DFT results

At the PET-OMat-S (machine-learned potential) level, Au₄Si₃Sb (I4/mmm) shows a formation energy of 0.1 eV per atom. According to r2SCAN+D3(BJ), SrBi₄O₆Br₂ (I4/mmm) has a formation energy of -1.6 eV per atom. According to vdW-DF3-opt1, Mo₂Pd₂GeSi (Pmc2₁) has a formation energy of -0.3 eV per atom. At the PBEsol level, Sc2CrNi9 (P4/mmm) shows a formation energy of -0.3 eV per atom.